Task: estimate the PBE+D3(BJ) result for rhombohedral Al3 Ga1 O6 (space group R3, No. 146) (uniaxial ε_[0001] = +3%, ε⊥ = 0).
Answer: conduction-band effective mass 0.36 m_0

Task: estimate the DFT (PBEsol) result for trigonal Pb3 Se2 Te1 (space group P-3m1, No. 164).
Answer: min. optical phonon freq. at Γ (imag. as negative) 43.95 cm⁻¹